Computed values

| formula | symmetry | theory | real part of the dielectric constant at a wavelength of 633 nm | imaginary part of the dielectric function at 633 nm |
|---|---|---|---|---|
| TiLaPO | P4/nmm, no. 129 | DFT (r2SCAN) | 4.5 | 2.7 |
| Sr2NiAg | Amm2 | DFT (r2SCAN) | -4.2 | 14 |